Calculated properties

[DFT-r2SCAN] W2Cr (space group Cmcm): unscreened Drude plasma frequency ħω_p = 5.91 eV, lowest principal unscreened plasma frequency = 5.66 eV, solar absorptance at zero transmittance = 37 %, daylight transmittance of a 10 nm film = 15 %, energy width ΔE of the hyperbolic window = 0.00 eV, mean imaginary part of the interband dielectric function from 800 to 2500 nm = 42
[r2SCAN+rVV10] Rb2CaSe2 (space group Ibam): E_f = -1.62 eV per atom
[DFT-r2SCAN] MgAu2ZnGa (space group P3m1): optical absorption per unit volume of a small spherical particle in water between 400 and 700 nm = 11 μm²/μm³, optical absorption per unit volume of a small spherical particle in water between 700 and 1350 nm = 6.8 μm²/μm³
[r2SCAN+rVV10] Cs4Zr6BBr17 (space group P-421m): average Bader volume of Cs = 38.8 Å3, average Bader volume of Zr = 14.1 Å3, average Bader volume of B = 17.4 Å3, average Bader volume of Br = 35.8 Å3
[DFT-r2SCAN] Li2LaNpO2Te2 (space group P4mm): magnetic moment per atom = 0.00 μ_B/atom
[DFT-r2SCAN] LiCrO3F (space group C2/m): m*_DOS,h = 11 m0, effective density of states for holes at T = 300 K = 9.4e+20 per cm³, splitting of the top two valence bands = 0.11 eV
[r2SCAN+U] SrGaMoO5 (space group C2/c): formation energy relative to the convex hull = 66 meV per atom, mass per unit volume = 5.13 g cm⁻³
[DFT-r2SCAN] SrSc2S4 (space group Pnma): splitting of the top two valence bands = 0.08 eV
[r2SCAN+rVV10 shifted to the HSE06 gap] C11H13NO3 (space group P-1): index of refraction at 39° to the b-axis for a wavelength of 589 nm = 1.51, index of refraction at 31° to the a-axis for a wavelength of 589 nm = 1.86, refractive index at 589 nm at 45° to the c axis = 1.96
[DFT-r2SCAN] Na2FeSe2 (space group Ibam): Fe–Se nearest-neighbor distance = 2.46 Å, Na–Se nearest-neighbor distance = 2.94 Å
[r2SCAN shifted to the HSE06 gap + spin-orbit coupling] BiSeAt (space group P3m1): n_⊥c (λ = 589 nm) = 3.78, RI at 589 nm (along c) = 4.10
[DFT-r2SCAN] Mg12ZnGa3 (space group P4/mmm): distance between nearest magnesium atoms = 3.04 Å, Mg–Zn nearest-neighbor distance = 3.04 Å, Mg–Ga nearest-neighbor distance = 3.05 Å
[DFT-r2SCAN] Ce2ThO6 (space group I4/mmm): conduction-band effective mass parallel to the ab plane = 12 m0
[DFT-r2SCAN] Rb2AgMg2F7 (space group I4/mmm): CBM effective mass = 0.81 m0
[DFT-HSE06] VBO3 (space group P21/m): calculated minimum direct band gap = 3.05 eV
[DFT-r2SCAN] MgIn9Ga2 (space group P4/mmm): volume = 24.3 Å^3/atom
[DFT-r2SCAN] Ca2Pd6B (space group P4/mmm): N(E_F) = 0.20 per eV per atom
[r2SCAN+rVV10] AlS (space group C2/m): average Bader charge of S = -1.60 e
[DFT-r2SCAN] Ba2Cu7Al12 (space group P-6): Cu–Al nearest-neighbor distance = 2.45 Å, Ba–Cu nearest-neighbor distance = 3.26 Å, Ba–Al nearest-neighbor distance = 3.32 Å
[DFT-r2SCAN] LaNiIrAl5 (space group Imm2): n(La 5d) per atom summed over filled states = 2.1, occupied La 5d band center relative to the Fermi level = -2.35 eV, n(La 4f) per atom summed over filled states = 0.2, occupied La 4f band center relative to the Fermi level = -1.51 eV, n(Ni 3d) per atom summed over filled states = 8.9, occupied Ni 3d band center relative to the Fermi level = -2.33 eV
[r2SCAN+rVV10] Li3Mg5GeBi3 (space group R3m): average Bader charge of Li = 0.87 e, average Bader charge of Mg = 1.53 e, average Bader charge of Ge = -3.04 e, average Bader charge of Bi = -2.40 e
[DFT-r2SCAN] Ba2SrSeO6 (space group Fm-3m): average Bader volume of Ba = 23.1 Å3, average Bader volume of Sr = 14.7 Å3, average Bader volume of Se = 6.2 Å3, average Bader volume of O = 13.3 Å3
[DFT-r2SCAN] feldspar-type SrGa2Si2O8: effective hole mass 11° away from the [10−1] direction = 6.2 m0, effective hole mass 14° away from the [101] direction = 22 m0, m_h* along b = 39 m0
[DFT-r2SCAN] La4AuGa12 (space group Im-3m): CIELAB lightness L* = 87, color coordinate a* = -3, yellowness (b*) = 4, CIELAB chroma C* = 5
[r2SCAN+rVV10] La6SbAs3Se2 (space group C2/m): C44 = 57.4 GPa, C55 = 57.9 GPa, C66 = 42.4 GPa, C15 = -22.6 GPa, C25 = 21.8 GPa, C35 = -0.1 GPa
[DFT-r2SCAN] beta-Si3N4: average Bader volume of Si = 3.1 Å3, average Bader volume of N = 15.8 Å3
[DFT-r2SCAN] NZP-type CdZr4(PO4)6: n(O 2p) per atom summed over filled states = 5.0, O 2p-band center vs. VBM (occupied states) = -2.73 eV
[DFT-r2SCAN] CsZn4Sb3O12 (space group R3): average Bader volume of Cs = 27.5 Å3, average Bader volume of Zn = 10.2 Å3, average Bader volume of Sb = 9.2 Å3, average Bader volume of O = 13.4 Å3
[DFT-r2SCAN] Sc2GaSi2 (space group P4/mbm): n(Sc 3d) per atom summed over filled states = 2.0, occupied Sc 3d band center relative to the Fermi level = -2.35 eV, n(Ga 4s) per atom summed over filled states = 1.1, occupied Ga 4s band center relative to the Fermi level = -7.32 eV, n(Ga 4p) per atom summed over filled states = 2.3, occupied Ga 4p band center relative to the Fermi level = -4.07 eV
[r2SCAN+rVV10] NaLiBa2Cl6 (space group P21/c): calculated band-gap energy = 6.35 eV
[r2SCAN+U] In2GaVO6 (space group R3): average Bader volume of In = 11.8 Å3, average Bader volume of Ga = 7.2 Å3, average Bader volume of V = 8.0 Å3, average Bader volume of O = 12.1 Å3
[DFT-r2SCAN] Co12Ni17 (space group I-43m): Co 3d partial density of states at the Fermi level per eV per Co atom = 0.54, Ni 3d partial density of states at the Fermi level per eV per Ni atom = 0.82